First-principles data

r2SCAN+rVV10 run on Ho2Sc3Se6 [C2/m] finished: density = 6.18 g/cc, energy above the convex hull of competing phases = 1 meV/atom, total density of states (TDOS) at EF = 0.44 per eV per atom
DFT-r2SCAN run on C40 TaSi2 [P6222] finished: density = 9.12 g/cc, energy above the convex hull of competing phases = -97 meV/atom, E_coh = 6.20 eV per atom, total density of states (TDOS) at EF = 0.32 per eV per atom [experimental value: density = 9.07 g/cm³ (hexagonal, X-ray density)]
DFT-r2SCAN run on MnRu [Pm-3m, no. 221] finished: density = 9.66 g/cc, energy above the convex hull of competing phases = -21 meV/atom, E_coh = 4.88 eV per atom, total density of states (TDOS) at EF = 0.48 per eV per atom
r2SCAN+rVV10 run on Bi2Ge2S5 [P-3m1, no. 164] finished: density = 5.75 g/cc, energy above the convex hull of competing phases = 85 meV/atom, E_coh = 3.48 eV per atom